formula, symmetry, system, theory, remark, result, lab value
Ca₃Cu₈Sn₄ intermetallic, P6₃mc, -, r2SCAN, -, mass density 6.67 g/cm3; energy relative to the most stable decomposition products 5 meV atom⁻¹; cohesive energy (E_coh) 3.67 eV per atom; N(EF) 0.37 per eV per atom, -
Al₇Ta₁₆SbO₄₈, Fmmm, -, r2SCAN, the magnetic order is undecided, net spin moment 0.0 μB/atom, -
AgCu₂SbTe₄, I4̄2m, S at an interstitial site, r2SCAN+rVV10, -, ΔV on adding one S atom 20.6 Å³; change in total magnetization of the cell upon insertion of one S atom 0.00 μB, -
manganese selenite (MnSeO₃), Pnma, -, r2SCAN+rVV10, -, net spin moment 0.0 μB/atom, -
LiPt₂Bi₄ intermetallic, R3̄m, -, optB86b-vdW, -, V/N 25 Å3/atom, -
TiPd₄In₃ intermetallic, I4/mmm, -, r2SCAN, -, V/N 17 Å3/atom, -
Nb₄W₂Mo₃ intermetallic, P3̄m1, -, r2SCAN, -, V/N 17 Å3/atom, -
scandium chromium tungsten oxide (Sc₇CrW₁₂O₄₈), P1, -, r2SCAN, the magnetic order is undecided, largest local moment 2.36 μB; spontaneous magnetization 0.03 T; ferromagnetic stabilization energy relative to the lowest competing magnetic order 0.0 meV per magnetic atom, -
indium vanadium oxide (InV₂O₅), Cmcm, -, r2SCAN, -, compression modulus 176 GPa, -
Mg₂GeSiN₄, Pc, -, G0W0 with spin-orbit coupling, -, calculated band gap 5.5 eV, -
nickel indium sulfide (Ni₃In₂S₂), R3̄m, -, r2SCAN, -, V/N 16 Å3/atom, -
YSbSe3, Pnma, -, HSE06+D3, -, V/N 27 Å3/atom, -
FeCu₃Al₄ intermetallic, P4/mmm, -, r2SCAN, -, compression modulus 136 GPa, -
Sc3SeS2, Immm, -, r2SCAN+rVV10, -, net spin moment 0.0 μB/atom, -
V₂In intermetallic, P4/nmm, -, r2SCAN, -, V/N 17 Å3/atom, -
K2Ni2C12O12·2H2O, P21/c, -, HSE06, -, "calculated smallest direct band-gap energy Eg,dir 4.37 eV", -
TmCuAgIn intermetallic, F4̄3m, "neutral vacancy on the Cu sublattice, Cu-rich conditions", r2SCAN, -, E_form 0.4 eV, -
Na2PbO2, P-1, -, r2SCAN+rVV10, -, net spin moment 0.0 μB/atom, -
hafnium nitride (Hf₄N₅), I4/m, S at an interstitial site, r2SCAN, -, ΔV on adding one S atom 11.9 Å³; change in total magnetization of the cell upon insertion of one S atom 0.00 μB, -
antiperovskite Cr₃GaN, -, ISPIN = 1, r2SCAN, -, V/N 11 Å3/atom, -
neodymium copper oxide (Nd₄Cu₂O₇), C2/m, (201)-oriented surface, r2SCAN, -, surface formation energy 0.9 J/m^2, -
iron zinc antimonide (Fe₃ZnSb₈), P2/m, -, r2SCAN, -, average formation energy E_f for a vacancy set 1.01 eV, -
silver magnesium chromium fluoride (AgMg₃Cr₈F₄₈), P1̄, -, r2SCAN+U+rVV10, -, formation enthalpy -2.5 eV per atom, -
yttrium oxyorthogermanate (Y₂GeO₅), C2/c, -, r2SCAN, -, mass density 4.86 g/cm3; energy relative to the most stable decomposition products -2 meV atom⁻¹; cohesive energy (E_coh) 6.47 eV per atom, Y2GeO5 (phase not stated): density = 4.83 g/cm³
ScInO, R-3m, -, vdW-DF3-opt2, -, mass density 5.55 g/cm3; energy relative to the most stable decomposition products 89 meV atom⁻¹; N(EF) 0.47 per eV per atom, -
calcium iron rhodium oxide (Ca₃FeRhO₆), R3̄c, (123̄2)-oriented surface, r2SCAN, -, surface formation energy 1.3 J/m^2, -
magnesium zinc titanium oxide (Mg₁₈Zn₈TiO₂₇), R3̄m, -, r2SCANh, the magnetic order is undecided, largest local moment 1.34 μB; spontaneous magnetization 0.05 T, -
calcium zirconium oxide (Ca₂ZrO₄), Pbam, -, "r2SCAN (on a learned potential's structures, which DFT didn't relax again where its forces were small, with any size correction from that potential's own relaxations)", -, migration energy Em of H_i along the easiest route 0.445 eV, -
BaAg2O4, I41/a, -, r2SCAN+U, -, net spin moment 0.0 μB/atom, -
In₄(P₂S₆)₃, P2₁/c, (100)-oriented surface, the study of adsorption in HSE06+D4 (starting from r2SCAN+rVV10's structures), -, ΔE_ads(CO) at the HSE06-D4 level -0.11 eV, -
V2FeB2, P4/mbm, dilute Ge solute, r2SCAN, -, Ge solution energy E_sol 1.09 eV; solution energy of Ge referenced to its chemical potential at saturation 1.64 eV; lattice volume change per dissolved germanium atom 2.5 Å³, -
indium gallium arsenide (InGa₇As₈), F4̄3m, -, r2SCAN, -, formation enthalpy -0.4 eV per atom, -